Simulation summary

Calculations on Tl2PbPu3O12 [C2] with DFT (r2SCAN) yield an electron effective mass m* of 11.00 mₑ.
Calculations on monoclinic C2H8N8O6Sr [C2/c] with r2SCAN+rVV10 yield an electron effective mass m* of 23.00 mₑ.
With r2SCAN+U, we obtain for trigonal ScCoNaCl6 [P-31c] an electron effective mass m* of 49.00 mₑ.
Calculations on orthorhombic Mn2Zn4K2Si4O15 [Imm2] with r2SCAN+U yield an electron effective mass m* of 0.45 mₑ.
With r2SCAN+U, we obtain for Zn2GaV3O8 [R-3] an electron effective mass m* of 20.00 mₑ.
With DFT (r2SCAN), we obtain for monoclinic RhBaKO3 [C2/m] an electron effective mass m* of 15.00 mₑ.
With DFT (r2SCAN), we obtain for monoclinic Mg3Cu2Si4O14 [C2/c] an electron effective mass m* of 5.60 mₑ.
Calculations on tetragonal Ac2GeMoO8 [I-4] with DFT (r2SCAN) yield an electron effective mass m* of 4.90 mₑ.
Calculations on orthorhombic HfCs2Te3 [Cmcm] with r2SCAN+rVV10 yield an electron effective mass m* of 0.50 mₑ.
Calculations on TlSrInF6 [Imma] with DFT (r2SCAN) yield an electron effective mass m* of 1.30 mₑ.
With r2SCAN+rVV10, we obtain for YGaF6 [C2/m] an electron effective mass m* of 0.62 mₑ.
Calculations on monoclinic LiBrF4 [C2/c] with DFT (r2SCAN) yield an electron effective mass m* of 2.10 mₑ.
Calculations on triclinic MnCo2O6 [P-1] with r2SCAN+U+rVV10 yield an electron effective mass m* of 6.00 mₑ.
With DFT (r2SCAN), we obtain for MnIn2Zr2S6 [C2/m] an electron effective mass m* of 0.98 mₑ.
With r2SCAN+rVV10, we obtain for triclinic Na3BiO(OH)4·2H2O [P-1] an electron effective mass m* of 1.80 mₑ.
With DFT (r2SCAN), we obtain for cubic BiLi2Na [Fm-3m] an electron effective mass m* of 0.27 mₑ.
With r2SCAN+rVV10, we obtain for monoclinic ordered Cs0.5Rb1.5InBr3 [C2/m] an electron effective mass m* of 0.62 mₑ.
With r2SCAN+rVV10, we obtain for rhombohedral Cu3K2CsAs2 [R-3m] an electron effective mass m* of 0.36 mₑ.
Calculations on monoclinic Ba4AsPBr2 [P2/m] with r2SCAN+rVV10 yield an electron effective mass m* of 0.47 mₑ.
Calculations on half-Heusler IrZrAs with DFT (r2SCAN) yield an electron effective mass m* of 0.13 mₑ.
Calculations on triclinic PdAs2F12 [P-1] with r2SCAN+rVV10 yield an electron effective mass m* of 25.00 mₑ.
With DFT (r2SCAN), we obtain for LiGd3SiS7 [P63] an electron effective mass m* of 1.40 mₑ.
Calculations on Ba3ZnNb2O9 [P-3m1] with DFT (r2SCAN) yield an electron effective mass m* of 1.20 mₑ.
Calculations on rhombohedral PaNBr [R-3m] with r2SCAN+rVV10 yield an electron effective mass m* of 9.40 mₑ.